First-principles data

Crystal, Symmetry, Case, Functional, Bader charge on Re for defect charge state q = +3 [e], Bader charge on Re for defect charge state q = +2 [e], Bader charge on Re for defect charge state q = +1 [e], Bader charge on Re for defect charge state q = 0 [e]
ordered inverse spinel Zn2SnO4, P4_122, Re-on-Sn substitution, DFT-r2SCAN, 3.03, 2.79, 2.55, 2.23